formula  space group  theory  result
Ag2MnCl4  P-42m  r²SCAN+U+rVV10  magnetic moment per atom 0.00 Bohr magnetons per atom
GdCdCrS4  Imma  DFT-PBE  heat of formation -1.12 eV per atom
MgAl2H8 (magnesium alanate)  C2/m  G0W0 from r²SCAN  calculated direct–fundamental quasiparticle gap difference (G₀W₀, electron–hole interaction neglected) 0.27 eV
CeHg2  P6/mmm  DFT-PBE  calculated band gap E_g 0.00 eV